DFT results

Q: What does rev-vdW-DF2 give for the band of the twist of CH2 bonded to C and N (mixed with the twist of CH2 bonded to two C; rock of CH2 bonded to C and N; the lower in wavenumber of 2 such; one mode per cell) at the reacting site after the step O-H* + SiMe3(NC4H8) → O-SiMe2(NC4H8)* + CH4 on amorphous SiO2 with 4.1 OH per nm² (1.5 nm² cell) (remark: such values missed their lab check in r2SCAN+rVV10; one small patch, and a learned potential made the glass; the product may have lower forms)?
A: The vibrational frequency in the harmonic approximation is 1163 cm-1.